## surface-hydroxylated (0001) α-Al2O3 (areal density of bridging OH = 15.3 nm⁻²), Cl atom (in Cl2Zr; bonded to Zr; one of 2 alike) of the adsorbed product of the step O-H* + O-ZrCl3* → (O)2ZrCl2* + HCl (earlier: ZrCl4 binds at O-H and loses Cl as HCl), adsorbed at a surface density of 0.73 × 10¹⁴ per cm²
r2SCAN on r2SCAN+rVV10 geometries results
remark: the product may have lower forms
net Bader charge of the chlorine atom in the ground state: -0.72 e
net Bader charge of the core-ionized chlorine atom, core-hole charge included: 0.05 e
Bader electrons gained by the adsorbate upon core-hole creation (overestimates the charge transfer): 0.24
spread of the Cl 2p3/2 initial-state shifts across like atoms (highest minus lowest): 0.23 eV